Computed values

* BaLaAuTe2Se [Cmcm]: r2SCAN+rVV10 modulus of the lanthanum nuclear quadrupole coupling e²Qq/h 18.2 MHz, highest La NQR frequency 3.86 MHz, EFG tensor eigenvalue Vzz for Te 28.3 ×10²¹ V/m², tellurium electric field gradient (EFG) asymmetry parameter 0.06, EFG tensor eigenvalue Vzz for Se 16.0 ×10²¹ V/m², selenium electric field gradient (EFG) asymmetry parameter 1
* Sc12Ni5Al [Immm]: DFT (r2SCAN) plasma frequency ωp 1.82 eV, root mean square (RMS) electron velocity on the Fermi surface 1.65 ×10⁵ m/s, λ × ρ0 27.5 ×10⁻¹⁶ Ω m², min. plasma freq. 1.45 eV, maximum plasma frequency 2.23 eV, ρ × λ (best axis) 21.1 ×10⁻¹⁶ Ω m²
* Tm2Co3Si5 [C2/c]: DFT (r2SCAN) heat of formation -0.73 eV/atom
* Mg6In5 [Cmmm]: DFT (r2SCAN) (remark: metallic, and in good metals electrons carry most of the heat) bulk-to-shear modulus ratio 2.80, vl 3.70 km/s, transverse sound velocity 1.82 km/s, average sound velocity 2.04 km/s, Debye temp. 211 K, minimum lattice contribution to the thermal conductivity 0.49 W/(m K)